monoclinic C<sub>26</sub>H<sub>39</sub>Cl<sub>2</sub>N<sub>2</sub>O<sub>4</sub>Sc (space group C2); r2SCAN+rVV10; enthalpy of formation: -0.29 eV per atom
Na3ScSb2Se6 (space group C2/m); r2SCAN+rVV10; enthalpy of formation: -1.10 eV per atom
tetragonal Cr<sub>2</sub>HoNaO<sub>8</sub> (space group I-4m2); DFT (r2SCAN); enthalpy of formation: -2.41 eV per atom
monoclinic Au<sub>3</sub>Ag<sub>2</sub>Pt<sub>2</sub> (space group C2/m); DFT (r2SCAN); enthalpy of formation: -0.01 eV per atom
rhombohedral Ni<sub>7</sub>Co<sub>2</sub>Y<sub>3</sub> (space group R-3m); DFT (r2SCAN); enthalpy of formation: -0.28 eV per atom
UB12 (space group Fm-3m); DFT (r2SCAN); enthalpy of formation: -0.28 eV per atom [experiment: formation enthalpy -103.5 kcal/mol (298 K)]
tetragonal AlCa<sub>8</sub> (space group I4/mmm); DFT (r2SCAN); enthalpy of formation: -0.01 eV per atom
monoclinic C<sub>14</sub>H<sub>12</sub>FeN<sub>2</sub>O<sub>6</sub> (space group C2/c); r2SCAN+rVV10; enthalpy of formation: -0.35 eV per atom
tetragonal KH<sub>4</sub>Cl<sub>5</sub> (space group I4<sub>1</sub>/a); DFT (r2SCAN); enthalpy of formation: -0.92 eV per atom
monoclinic VHfSe<sub>4</sub> (space group C2/m); r2SCAN+rVV10; enthalpy of formation: -1.15 eV per atom
PdSe2S4Br2 (space group P-1); r2SCAN+rVV10; enthalpy of formation: -0.14 eV per atom
cubic RuFeHfGe (space group F-43m); DFT (r2SCAN); enthalpy of formation: -0.38 eV per atom
LiSr2NTe (space group P4/mmm); DFT (r2SCAN); enthalpy of formation: -1.17 eV per atom
monoclinic C<sub>18</sub>H<sub>38</sub>N<sub>4</sub>O<sub>7</sub> (space group C2); r2SCAN+rVV10; enthalpy of formation: -0.40 eV per atom
orthorhombic GaK<sub>4</sub>CsO<sub>4</sub> (space group Pbca); DFT (r2SCAN); enthalpy of formation: -1.62 eV per atom
La6SiAs2S3 (space group C2/m); r2SCAN+rVV10; enthalpy of formation: -2.00 eV per atom
orthorhombic Ga<sub>5</sub>MnV<sub>6</sub> (space group Cmmm); DFT (r2SCAN); enthalpy of formation: -0.29 eV per atom
hexagonal AlCu<sub>3</sub>Ca<sub>2</sub> (space group P6<sub>3</sub>/mmc); DFT (r2SCAN); enthalpy of formation: -0.18 eV per atom
rhombohedral Rb<sub>3</sub>PO<sub>3</sub>S (space group R3c); DFT (r2SCAN); enthalpy of formation: -2.08 eV per atom
triclinic C<sub>16</sub>H<sub>14</sub>N<sub>4</sub>O<sub>2</sub> (space group P-1); r2SCAN+rVV10; enthalpy of formation: -0.06 eV per atom
orthorhombic HgLaCsS<sub>3</sub> (space group Cmcm); r2SCAN+rVV10; enthalpy of formation: -1.56 eV per atom
orthorhombic Sn<sub>2</sub>PbSe<sub>2</sub>S (space group Fmm2); r2SCAN+rVV10; enthalpy of formation: -0.51 eV per atom
tetragonal AlNi<sub>4</sub>Ca<sub>2</sub>Ge<sub>3</sub> (space group P-4m2); DFT (r2SCAN); enthalpy of formation: -0.54 eV per atom
triclinic NbEu<sub>3</sub>O<sub>7</sub> (space group P-1); DFT (r2SCAN); enthalpy of formation: -3.18 eV per atom